Calculated properties

compound & symmetry & system & method & result & experimental value \\
\hline
AgMg intermetallic & R$\bar{3}$m & - & MACE-MPA-0 (machine-learned potential) & lowest optical phonon at the zone centre (negative if imaginary) 121.9 cm⁻¹ & - \\
delafossite CuInO2 & R-3m & -3% uniaxial strain along [0001], other dimensions held & PET-OMat-S+D3(BJ) (machine-learned potential) & lowest optical phonon at the zone centre (negative if imaginary) 129.9 cm⁻¹ & - \\
NbRuCoAl & P4mm & - & DFT (PBEsol) & lowest optical phonon at the zone centre (negative if imaginary) 162.5 cm⁻¹ & - \\
Ga2PN & P-4m2 & at 8 GPa & DFT (PBE) & lowest optical phonon at the zone centre (negative if imaginary) 124.6 cm⁻¹ & - \\
alpha′-Ag3In & Pm-3m & - & optB88-vdW & lowest optical phonon at the zone centre (negative if imaginary) 91.68 cm⁻¹ & - \\
gray As & R$\bar{3}$m & +2.4% axial strain along [1$\bar{1}$00] at fixed cross-section & SevenNet-l3i5+D3(BJ) (machine-learned potential) & lowest optical phonon at the zone centre (negative if imaginary) 164.6 cm⁻¹ & - \\
wurtzite HgS & - & - & PBE+D3(BJ) & lowest optical phonon at the zone centre (negative if imaginary) 21.44 cm⁻¹ & - \\
scandium indium aluminum nitride Sc$_4$InAlN$_6$ & C2/m & uniaxial strain ε = -1% along [001] & DFT (PBE) & lowest optical phonon at the zone centre (negative if imaginary) 123.2 cm⁻¹ & - \\
sodium yttrium fluoride NaYF$_4$ & R$\bar{3}$m & - & PET-MAD-S 1.6+D3(BJ) (machine-learned potential) & lowest optical phonon at the zone centre (negative if imaginary) 116.5 cm⁻¹ & - \\
3R-MoSe2 & R3m & - & PBE+D3(BJ) & lowest optical phonon at the zone centre (negative if imaginary) 168.4 cm⁻¹; mean electronic relative permittivity 14.67; long-wavelength refractive index (mean over directions) 3.830 & MoSe2 (2H, P63/mmc): electronic permittivity 17.1 (in the basal plane, infrared reflectivity), refractive index 3.26 (at 400 nm, Kramers-Kronig reflectivity) \\
InAlS3 & R-3 & - & DFT (PBEsol) & lowest optical phonon at the zone centre (negative if imaginary) 74.29 cm⁻¹ & - \\
wurtzite ZnSe & P63mc & -1% biaxial strain in the (0001) plane & DFT (PBE) & lowest optical phonon at the zone centre (negative if imaginary) 53.08 cm⁻¹ & - \\
tungsten molybdenum nitride W$_2$MoN$_3$ & P$\bar{6}$m2 & - & SevenNet-l3i5 (machine-learned potential) & lowest optical phonon at the zone centre (negative if imaginary) 58.85 cm⁻¹ & - \\
ordered MgGe$_{0.5}$Sn$_{0.5}$O$_3$ & Cc & - & SevenNet-l3i5+D3(BJ) (machine-learned potential) & lowest optical phonon at the zone centre (negative if imaginary) 61.51 cm⁻¹ & - \\
KZnP & P63/mmc & - & DFT (PBE) & lowest optical phonon at the zone centre (negative if imaginary) 55.56 cm⁻¹ & - \\
nickel mercury germanide Ni$_2$HgGe & Fm$\bar{3}$m & - & DFT (PBEsol) & lowest optical phonon at the zone centre (negative if imaginary) 127.8 cm⁻¹ & - \\
ordered AlP$_{0.5}$As$_{0.5}$ & R3m & - & DFT (PBEsol) & lowest optical phonon at the zone centre (negative if imaginary) 85.12 cm⁻¹ & - \\
gallium ruthenium carbide GaRu$_3$C & Pm$\bar{3}$m & using the ZrRu$_3$C cell parameters & PET-OMat-S (machine-learned potential) & lowest optical phonon at the zone centre (negative if imaginary) -46.20 cm⁻¹ & - \\
AgCuB$_2$H$_8$ & P3m1 & - & PET-MAD-S 1.6 (machine-learned potential) & lowest optical phonon at the zone centre (negative if imaginary) -749.3 cm⁻¹ & - \\
lead tungsten oxide Pb$_2$WO$_5$ & C2/m & - & r2SCAN meta-GGA & lowest optical phonon at the zone centre (negative if imaginary) 32.29 cm⁻¹; mean electronic relative permittivity 4.198; long-wavelength refractive index (mean over directions) 2.049 & - \\
1T-HfSe$_2$ & P$\bar{3}$m1 & - & rev-vdW-DF2 & lowest optical phonon at the zone centre (negative if imaginary) 94.62 cm⁻¹ & - \\
calcium barium oxide Ca$_3$BaO & Pm$\bar{3}$m & - & revPBE+D3(BJ) & lowest optical phonon at the zone centre (negative if imaginary) -144.4 cm⁻¹ & - \\
PbSi$_2$CGe$_2$ & Imm2 & - & MACE-MPA-0 (machine-learned potential) & lowest optical phonon at the zone centre (negative if imaginary) 49.63 cm⁻¹ & - \\
BiSbSe$_3$ & R3m & - & PBEsol+D3 & lowest optical phonon at the zone centre (negative if imaginary) 54.27 cm⁻¹ & - \\